Calculated properties

Compound  Symmetry  System  Theory  Remark  Result
LuPtAl  Pnma  Zr substituting for Lu, 1 in 8  r2SCAN meta-GGA  -  density of states within about 0.4 eV of the Fermi level 0.473 states/eV per atom
Ca3 Ga1 O1  Pm-3m  Hg_{Ga} defect, 1 out of 7  HSE06 hybrid DFT  -  density of states within about 0.4 eV of the Fermi level 0.414 states/eV per atom
C5 Nb1 Ta2 V2  R3m  neutral v_{V} defect (site 1 of 2), supercell size: 40 atoms  r2SCAN+SOC  -  density of states within about 0.4 eV of the Fermi level 0.359 states/eV per atom
marcasite-type RuN2  -  Br_{N} defect, 1 out of 16  r2SCAN+SOC  -  density of states within about 0.4 eV of the Fermi level 0.398 states/eV per atom
Cu1 Pt1  Pmc21  Au_{Pt} defect (next to 9 Cu and 3 Pt), 1 out of 12  HSE06 hybrid DFT  -  density of states within about 0.4 eV of the Fermi level 0.419 states/eV per atom
TaNb5C3  R3  Mo substituting for Ta, 1 in 4  vdW-DF2  -  density of states within about 0.4 eV of the Fermi level 0.466 states/eV per atom
In9 Mg2 Sr3  C2/m  -  DFT (PBEsol)  -  density of states within about 0.4 eV of the Fermi level 0.396 states/eV per atom
S2 Se6 Ta1 W3  P3m1  Bi_{S} defect (site 2 of 2), 1 out of 6  r2SCAN meta-GGA  -  density of states within about 0.4 eV of the Fermi level 0.315 states/eV per atom
Al1 C1 Ti3  Cmcm  Si_{C} defect, 1 out of 6  r2SCAN+D3(BJ)-ATM  -  density of states within about 0.4 eV of the Fermi level 0.621 states/eV per atom
C7 Nb2 Ta4 Ti1  Cm  -  r2SCAN meta-GGA  -  density of states within about 0.4 eV of the Fermi level 0.334 states/eV per atom
9R-BaRuO3  R-3m  -  SOGGA  -  density of states within about 0.4 eV of the Fermi level 0.605 states/eV per atom
RhPd3  Pm-3m  neutral C interstitial, 32-atom cell  DFT-LDA  -  density of states within about 0.4 eV of the Fermi level 1.575 states/eV per atom
Ca2SnBiO6  R3  neutral Sn-on-Ca antisite (site 1 of 2), 30-atom cell  r2SCAN+SOC  doubtful: the average over energy may be far from the value at the Fermi level itself, and can even change the other way  density of states within about 0.4 eV of the Fermi level 0.084 states/eV per atom
CoCu  P3m1  Ni substituting for Cu (site 4 of 4), 6.25% Ni  DFT (PBEsol)  -  density of states within about 0.4 eV of the Fermi level 0.748 states/eV per atom; spin polarisation near the Fermi level -48.52 %; net spin moment of the cell 25.54 μB; largest spin moment on one atom 1.669 μB
Al3 Cu2  P-3m1  Sc_{Al} defect (6-fold site), 1 out of 27  r2SCAN meta-GGA  -  density of states within about 0.4 eV of the Fermi level 0.276 states/eV per atom
Mn1 Ni2 Zn1  P4/mmm  -  AM05  -  density of states within about 0.4 eV of the Fermi level 0.503 states/eV per atom; spin polarisation near the Fermi level -11.81 %; largest spin moment on one atom 3.449 μB
blue gold (AuIn2)  -  Rh_{In} defect, 1 out of 16  DFT (PBEsol)  doubtful  density of states within about 0.4 eV of the Fermi level 0.410 states/eV per atom
Ga1 In2 Zr1  P4/mmm  Ta_{Zr} defect, 1 out of 8  DFT (PBEsol)  -  density of states within about 0.4 eV of the Fermi level 0.428 states/eV per atom
Sn2 Ta2 Te12 Ti1 Zr1  P1  -  rev-vdW-DF2  -  density of states within about 0.4 eV of the Fermi level 0.483 states/eV per atom
Zr2PtPdGa2  P-6m2  neutral Zr vacancy, 36-atom cell  HSE06 hybrid DFT  -  density of states within about 0.4 eV of the Fermi level 0.525 states/eV per atom
rock-salt ScS  Fm-3m  -  r2SCAN+rVV10  -  density of states within about 0.4 eV of the Fermi level 0.523 states/eV per atom
Ir3 La2 Rh1 Si4  C222  As_{Si} defect (next to 4 Ir and 1 Si), 1 out of 12  DFT (PBEsol)  -  density of states within about 0.4 eV of the Fermi level 0.423 states/eV per atom
Cs2 F6 Ir1  Fm-3m  neutral F_{i} defect, supercell size: 36 atoms  DFT-LDA  -  density of states within about 0.4 eV of the Fermi level 0.598 states/eV per atom; spin polarisation near the Fermi level -52.38 %; net spin moment of the cell 4.995 μB; largest spin moment on one atom 0.782 μB
C2 Ga1 Nb3  P63/mmc  Si_{Ga} defect, 1 out of 8  DFT (PBEsol)  -  density of states within about 0.4 eV of the Fermi level 0.315 states/eV per atom